DFT results

Task: estimate the r²SCAN+rVV10 result for polar orthorhombic (Pca21) Hf0.5Zr0.5O2 with Mg on 3.12% of the cation sites and compensating vacancies on 1.56% of the O sites ((111) film at +2% biaxial strain, one quasi-random Zr16Hf15MgO63 cell, uniform polarization reversal through the tetragonal structure) (remark: this method missed its lab check; real films switch at far lower fields).
Answer: E<sub>c</sub> (intrinsic, max. path slope, forward) 9.5 MV/cm and intrinsic coercive field for backward switching, from the steepest slope of the energy path 5.7 MV/cm